Calculated properties

## AgGeTe2 [Pmn2_1]
r²SCAN+rVV10 results
bare intraband plasma frequency ħω_p: 2.99 eV
minimum unscreened plasma energy over polarizations: 0.79 eV
position of the lowest plasmon resonance: 14.46 eV
solar absorptivity of the opaque material: 59 %
daylight transmittance of a 10 nm film: 47 %
width of the energy range where the principal components of Re ε differ in sign: 1.06 eV

## OsSbAs [Pmn2_1]
r²SCAN shifted to the HSE06 gap results
refractive index at 589 nm for light polarized along a: 4.39
refractive index for 589 nm light polarised parallel to the b-axis: 5.13
refractive index along the c axis at 589 nm: 4.44

## C8H3F2MnO5 [P2_1/c]
r²SCAN+rVV10 results
average Bader volume of Mn: 8.0 Å^3
average Bader volume of H: 6.5 Å^3
average Bader volume of C: 9.6 Å^3
average Bader volume of O: 19.2 Å^3
average Bader volume of F: 14.4 Å^3

## AuSb2P [Pmm2]
r2SCAN results
occupation n_5d per Au atom: 9.6
gold 5d band centre (filled states only, Fermi level at zero): -4.97 eV
occupation n_5s per Sb atom: 1.8
antimony 5s band centre (filled states only, Fermi level at zero): -9.22 eV
occupation n_5p per Sb atom: 3.1
antimony 5p band centre (filled states only, Fermi level at zero): -3.71 eV